Computed values

[r2SCAN] amorphous indium gallium zinc oxide with an atomic ratio of In:Ga:Zn = 1:1:2, O atom (neighbours Zn at 1.90 Å (which has 2 O), Ga at 1.97 Å (5 O), Zn at 2.07 Å (3 O), Zn at 2.16 Å (5 O); 2.45 Å from the defect) at an O vacancy with one H 3.4 Å away (charge 0; as H on metal; the missing O was bonded to 1 Ga and 3 Zn; the metals nearest to the vacant site are Zn at 1.8 Å, Ga at 1.8 Å, Zn at 2.9 Å, Zn at 3.4 Å and Zn at 3.4 Å) (remark: a learned potential made the glass; this form is never the stable one in HSE06): local s spin magnetization inside the PAW sphere = 0.004 electrons, n_p↑ − n_p↓ within the atomic PAW sphere = 0.047 electrons
[LAK on r2SCAN geometries] a-GaZnO (Ga:Zn = 1:2), Zn atom (neighbours O at 1.95, 1.97 and 2.02 Å; nearest metal Zn at 2.59 Å; 1.95 Å from the defect) with the most spin in its sphere at an O vacancy holding one H (charge 0; as H on metal; the missing O was bonded to 1 Ga and 3 Zn; nearest metals Zn at 1.7 Å, Zn at 2.0 Å, Zn at 2.1 Å, Ga at 2.2 Å and Zn at 3.3 Å) (remark: a learned potential made the glass; this form is never the stable one in HSE06): local s spin magnetization inside the PAW sphere = 0.072 electrons, n_p↑ − n_p↓ within the atomic PAW sphere = 0.063 electrons, net spin of d character in the atom's projector augmented-wave sphere = -0.003 electrons
[LAK on r2SCAN geometries] amorphous indium gallium zinc oxide with an atomic ratio of In:Ga:Zn = 4:2:3, H atom (neighbours In at 2.08 Å (which has 4 O), In at 2.13 Å (5 O), In at 2.15 Å (5 O); nearest O at 2.58 and 2.73 Å) at an O vacancy holding one H (charge 0; as H on metal; the missing O was bonded to 3 In; nearest metals In at 2.0 Å, In at 2.0 Å, In at 2.3 Å, Zn at 2.8 Å and Zn at 3.0 Å) (remark: a learned potential made the glass; it may ionize in a larger cell; this form is never the stable one in HSE06): local s spin magnetization inside the PAW sphere = 0.033 electrons
[HSE06 on r2SCAN geometries] InGaZnO4 quenched into the amorphous state at 270 K ps⁻¹, O atom (neighbours Ga at 1.84 Å (which has 4 O), In at 2.09 Å (4 O), In at 2.17 Å (5 O); 3.3 Å from the defect) at an O vacancy holding one H (charge 0; as H on metal; the missing O was bonded to 2 In, 1 Ga and 1 Zn; nearest metals In at 2.1 Å, Zn at 2.2 Å, In at 2.3 Å, Ga at 3.2 Å and Ga at 3.4 Å) (remark: a learned potential made the glass; it may ionize in a larger cell; this form is never the stable one in HSE06): local s spin magnetization inside the PAW sphere = 0.013 electrons, n_p↑ − n_p↓ within the atomic PAW sphere = 0.073 electrons
[r2SCAN] amorphous In-Ga oxide (In:Ga = 1:2), O atom (neighbours Ga at 1.84 Å (which has 3 O), Ga at 1.93 Å (5 O), In at 2.10 Å (6 O); 4.67 Å from the defect) at an O vacancy holding one H (charge 0; as H on metal; the missing O was bonded to 1 In and 2 Ga; nearest metals Ga at 1.8 Å, In at 2.2 Å, Ga at 2.3 Å, Ga at 3.3 Å and Ga at 3.7 Å) (remark: a learned potential made the glass; this form is never the stable one in HSE06): local s spin magnetization inside the PAW sphere = 0.005 electrons, n_p↑ − n_p↓ within the atomic PAW sphere = 0.073 electrons
[LAK on r2SCAN geometries] amorphous indium gallium zinc oxide with an atomic ratio of In:Ga:Zn = 2:1:2, In atom (neighbours O at 2.02, 2.08, 2.08 and 2.09 Å; nearest metal Ga at 3.17 Å; 6.15 Å from the defect) at an O vacancy holding one H (charge 0; as H on metal; the missing O was bonded to 2 In and 1 Ga; nearest metals Ga at 1.6 Å, In at 1.7 Å, Ga at 3.3 Å, In at 3.4 Å and Zn at 3.5 Å) (remark: a learned potential made the glass; it may ionize in a larger cell; this form is never the stable one in HSE06): local s spin magnetization inside the PAW sphere = 0.001 electrons, n_p↑ − n_p↓ within the atomic PAW sphere = 0.000 electrons, net spin of d character in the atom's projector augmented-wave sphere = 0.000 electrons
[LAK on r2SCAN geometries] amorphous Ga-Zn oxide (Ga:Zn = 1:1), Zn atom (neighbours O at 1.92, 2.02 and 2.19 Å; nearest metal Zn at 2.78 Å; 2.73 Å from the defect) with the most spin in its sphere at an O vacancy holding one H (charge 0; as H on metal; the missing O was bonded to 1 Ga and 3 Zn; nearest metals Zn at 1.7 Å, Zn at 2.0 Å, Ga at 2.2 Å, Zn at 2.7 Å and Zn at 3.0 Å) (remark: a learned potential made the glass; it may ionize in a larger cell; this form is never the stable one in HSE06): local s spin magnetization inside the PAW sphere = 0.087 electrons, n_p↑ − n_p↓ within the atomic PAW sphere = 0.055 electrons, net spin of d character in the atom's projector augmented-wave sphere = 0.003 electrons
[LAK on r2SCAN geometries] Ga2O3 with an amorphous structure, O atom (neighbours Ga at 1.87 Å (which has 4 O), Ga at 1.88 Å (5 O), Ga at 1.99 Å (4 O); 2.6 Å from the defect) at an O vacancy holding one H (charge 0; as H on metal; the missing O was bonded to 3 Ga; nearest metals Ga at 1.5 Å, Ga at 1.7 Å, Ga at 2.7 Å, Ga at 2.8 Å and Ga at 3.4 Å) (remark: a learned potential made the glass; this form is never the stable one in HSE06): local s spin magnetization inside the PAW sphere = 0.008 electrons, n_p↑ − n_p↓ within the atomic PAW sphere = 0.041 electrons
[HSE06 on r2SCAN geometries] amorphous indium gallium zinc oxide with an atomic ratio of In:Ga:Zn = 1:4:1, O atom (neighbours Ga at 1.78 Å (which has 3 O), Zn at 1.94 Å (5 O), Zn at 2.03 Å (5 O); 3.08 Å from the defect) at an O vacancy holding one H (charge 0; as H on metal; the missing O was bonded to 1 In and 2 Ga; nearest metals Ga at 1.7 Å, In at 2.2 Å, Ga at 2.9 Å, Ga at 3.2 Å and Ga at 3.6 Å) (remark: a learned potential made the glass; it may ionize in a larger cell; this form is never the stable one in HSE06): local s spin magnetization inside the PAW sphere = 0.005 electrons, n_p↑ − n_p↓ within the atomic PAW sphere = 0.080 electrons
[r2SCAN] amorphous In-Ga-Zn oxide (In:Ga:Zn = 1:3:2), Ga atom (neighbours O at 1.84, 1.84 and 1.87 Å; nearest metal Zn at 2.79 Å; 1.93 Å from the defect) with the most spin in its sphere at an O vacancy with one H 3.9 Å away (charge 0; as H on metal; the missing O was bonded to 2 Ga and 1 Zn; the metals nearest to the vacant site are Zn at 1.4 Å, Ga at 1.9 Å, Ga at 2.3 Å, Zn at 3.1 Å and Zn at 3.7 Å) (remark: a learned potential made the glass; this form is never the stable one in HSE06): local s spin magnetization inside the PAW sphere = 0.072 electrons, n_p↑ − n_p↓ within the atomic PAW sphere = 0.107 electrons, net spin of d character in the atom's projector augmented-wave sphere = 0.008 electrons
[LAK on r2SCAN geometries] amorphous In-Ga-Zn oxide (In:Ga:Zn = 1:2:1), O atom (neighbours Ga at 1.88 Å (which has 3 O), Zn at 1.95 Å (5 O), Zn at 2.06 Å (4 O), In at 2.18 Å (6 O); 2.83 Å from the defect) at an O vacancy (charge +1; the missing O was bonded to 3 Ga; nearest metals Ga at 1.8 Å, Ga at 1.9 Å, Ga at 2.2 Å, Zn at 2.8 Å and Ga at 3.5 Å) (remark: a learned potential made the glass; this form is never the stable one in HSE06): local s spin magnetization inside the PAW sphere = 0.007 electrons, n_p↑ − n_p↓ within the atomic PAW sphere = 0.054 electrons
[r2SCAN] amorphous In-Zn oxide (In:Zn = 1:3), O atom (neighbours Zn at 2.00 Å (which has 4 O), Zn at 2.02 Å (4 O), In at 2.20 Å (5 O), Zn at 2.20 Å (5 O); 3.04 Å from the defect) at an O vacancy holding one H (charge 0; as H on metal; the missing O was bonded to 1 In and 3 Zn; nearest metals Zn at 1.6 Å, In at 2.1 Å, Zn at 2.1 Å, Zn at 2.1 Å and Zn at 3.1 Å) (remark: a learned potential made the glass; it may ionize in a larger cell; this form is never the stable one in HSE06): local s spin magnetization inside the PAW sphere = 0.006 electrons, n_p↑ − n_p↓ within the atomic PAW sphere = 0.059 electrons